Calculated properties

## Br<sub>2</sub>ISc [C2/m, no. 12]
r²SCAN+D3(BJ) results
calculated widest gap near the Fermi level: 2.761 eV
calculated gap between filled and empty levels: 2.761 eV

## Br<sub>2</sub>Hg<sub>5</sub>O<sub>4</sub> [Ibam, no. 72], neutral Br-on-Hg antisite (Br<sub>Hg</sub>) (site 3 of 3), 44-site supercell
BLYP+D3(BJ) results
net spin moment of the cell: 1 μB
largest spin moment on one atom: 0.334 μB

## c-Hf<sub>3</sub>N<sub>4</sub>, Mn on the Hf site (Mn<sub>Hf</sub>), 1-in-12 replacement
vdW-DF2 results
net spin moment of the cell: 3.074 μB
largest spin moment on one atom: 3.150 μB

## Ta-Mn compound Ta<sub>4</sub>Mn [I4/m, no. 87]
MACE-MPA-0 (machine-learned potential) results
bulk modulus: 237 GPa

## Sc-Pd-Ni-Ga compound ScPdNiGa [F-43m, no. 216], neutral Sc-on-Pd antisite (Sc<sub>Pd</sub>), 32-site supercell
r2SCAN results
mean outward shift of the defect site's first shell of neighbours: 0.089 Å
largest shift of a host atom: 0.099 Å

## Al<sub>4</sub>Zr<sub>2</sub>C<sub>5</sub> (aluminum zirconium carbide) [C2/m, no. 12], S on the C site (S<sub>C</sub>) (next to 6 Zr), 1-in-15 replacement
TASK results
density of states within about 0.4 eV of the Fermi level: 0.116 states/eV per atom

## CsMnInCl<sub>6</sub> (cesium manganese indium chloride) [P312, no. 149]
optB88-vdW results
remark: doubtful
hole mass (harmonic mean over directions): 5.309 m_e

## Sc2RuZn4 [P4/nmm], (100) surface, 16.7 Å film
r2SCAN results
mean distance to the nearest neighbour: 2.555 Å
distance between the film's outermost nuclei: 16.20 Å
shortest distance between two atoms: 2.457 Å

## BCuS<sub>2</sub> [I-42d, no. 122], Rh on the Cu site (Rh<sub>Cu</sub>), 1-in-8 replacement
PBEsol results
substitution energy: 1.44 eV

## Y<sub>2</sub>FeNiGe<sub>4</sub> (yttrium iron nickel germanide) [Amm2, no. 38], (010) slab, 8.2 Å thick film
PBEsol results
calculated band gap: 0.00 eV

## In3P2O8 [I-43d], Si substituting for P, 1 in 8
M05-2X results
calculated widest gap near the Fermi level: 4.759 eV
calculated gap between filled and empty levels: 0.000 eV
net spin moment of the cell: 1 μB
largest spin moment on one atom: 0.079 μB

## SrNi<sub>4</sub>P<sub>2</sub> (strontium nickel phosphide) [P4<sub>2</sub>/mnm, no. 136]
PBEsol results
volume: 13.2 Å³ per atom

## Mg5RhIn2 [Amm2]
SevenNet-0 (machine-learned potential) results
formation energy: -0.17 eV per atom

## B2 AlCo [Pm-3m, no. 221], Hf on the Al site (Hf<sub>Al</sub>), doped with 12.5% hafnium
r²SCAN+rVV10 results
density of states within about 0.4 eV of the Fermi level: 0.378 states/eV per atom
spin polarisation near the Fermi level: 52.43 %
largest spin moment on one atom: 0.364 μB

## MgCdHg<sub>2</sub>Te<sub>4</sub> (magnesium cadmium mercury telluride) [R3m, no. 160], Zn on the Cd site (Zn<sub>Cd</sub>), 1-in-4 replacement
MACE-MPA-0 (machine-learned potential) results
substitution energy: 0.08 eV

## Nb-Au compound Nb<sub>3</sub>Au<sub>2</sub> [I4/mmm, no. 139], (110) slab, 9.5 Å thick film
r²SCAN+SOC results
work function: 4.65 eV

## Al<sub>2</sub>As<sub>2</sub>In<sub>2</sub>PSb [Cm, no. 8]
HSE06 results
energy of mixing from In2Al2P3Sb and In2Al2As3Sb in the Cm structure: 1.450 meV/atom

## Cl<sub>2</sub>F<sub>2</sub>PdRb<sub>2</sub> [Cmmm, no. 65], neutral Cl self-interstitial (Cl<sub>i</sub>), 28-site supercell
HISS results
calculated gap between filled and empty levels: 1.842 eV
net spin moment of the cell: 1 μB
largest spin moment on one atom: 0.319 μB

## RuCoNi2Si8 [I4/mmm], neutral Ni-on-Si antisite (site 2 of 2), 24-atom cell, from the pure elements
HSE06 results
remark: doubtful: it includes the strain energy of another functional's geometry
formation energy: 1.29 eV

## Ba3CaRu2O9 [P63/mmc], neutral Ca interstitial, 30-atom cell
r2SCAN results
remark: not the ground state
largest shift of a host atom: 0.865 Å

## β-B<sub>2</sub>Mo [R-3m, no. 166], Zr on the Mo site (Zr<sub>Mo</sub>), 1-in-8 replacement
AM05 results
density of states within about 0.4 eV of the Fermi level: 0.276 states/eV per atom

## GeS<sub>6</sub>SiSr<sub>2</sub> [Fm-3m, no. 225]
mBEEF results
remark: doubtful: the cell and its end members may not have kept one structure
energy of mixing from SrSiS3 and SrGeS3 in the Pm-3m structure: -18.00 meV/atom

## Cd<sub>3</sub>In<sub>4</sub>La<sub>4</sub>Mg<sub>4</sub>Zn [P-43m, no. 215]
r2SCAN results
formation energy: -0.44 eV per atom

## Cs<sub>2</sub>SrZn<sub>2</sub>Se<sub>4</sub> (cesium strontium zinc selenide) [C2/m, no. 12]
PBEsol results
mean electron effective mass: 0.22 electron masses

## Ge<sub>2</sub>Nb<sub>3</sub>SiTi<sub>3</sub>(10-10) surface [P-62m, no. 189], 11.8 Å thick film
HSE06 results
work function: 4.01 eV

## PbCd2STe2 [P3m1], Zn substituting for Cd (next to 4 Te), 1 in 8
PET-OMat-S (machine-learned potential) results
substitution energy: 0.07 eV

## Ag-Al compound AgAl<sub>6</sub> [I4/mmm, no. 139], (001) slab, 13.7 Å thick film
PBEsol results
density of states within about 0.2 eV of the Fermi level: 0.408 states/eV per atom

## K5PtAuO2 [P4/mmm]
r²SCAN+rVV10 results
remark: doubtful: it includes the strain energy of another functional's geometry
formation energy: -0.84 eV per atom

## Ti-Ni compound Ti<sub>3</sub>Ni<sub>5</sub> [Amm2, no. 38]
MEAM (force field) results
transverse speed of sound in a polycrystal: 2.879 km/s
elastic Debye temperature: 409.8 K

## SnBi<sub>4</sub>S<sub>7</sub> (tin bismuth sulfide) [P-3m1, no. 164], P on the S site (P<sub>S</sub>) (site 2 of 4), 1-in-21 replacement
LDA results
remark: doubtful: the moment doesn't fit the electron count, so bands are partly filled on this k-mesh
net spin moment of the cell: 0.885 μB
largest spin moment on one atom: 0.176 μB

## In2Ga2AsSb3 [P3m1], (11-20) surface, 6.6 Å film
r2SCAN results
electron affinity: 4.36 eV

## Al<sub>2</sub>As<sub>5</sub>B<sub>2</sub>Ga(11-20) surface [R3m, no. 160], 3.8 Å thick film
rMS-RPBEl results
calculated smallest direct gap: 1.438 eV